Simulation summary

DFT-PBE run on CsCl-type GdZn finished: crystal density = 7.88 g/cm³, E_compound − E_competing phases = -63 meV atom⁻¹, cohesive energy of the solid = 2.75 eV/atom, total DOS at the Fermi energy = 1.05 per eV per atom [experimental value: density = 7.923 g/cm³ (CsCl type, powder, 302 K, X-ray diffraction)]
DFT-PBE run on LuTl₃ (space group Pm3̄m) finished: crystal density = 12.14 g/cm³, E_compound − E_competing phases = 11 meV atom⁻¹, cohesive energy of the solid = 2.66 eV/atom, total DOS at the Fermi energy = 0.58 per eV per atom
r2SCAN+rVV10 run on Sr3BiO3Cl3 (space group Pnma) finished: crystal density = 4.77 g/cm³, E_compound − E_competing phases = -35 meV atom⁻¹, cohesive energy of the solid = 4.78 eV/atom
r2SCAN+rVV10 run on As2Te (space group P-3m1) finished: crystal density = 5.96 g/cm³, E_compound − E_competing phases = 56 meV atom⁻¹, cohesive energy of the solid = 2.82 eV/atom, total DOS at the Fermi energy = 0.09 per eV per atom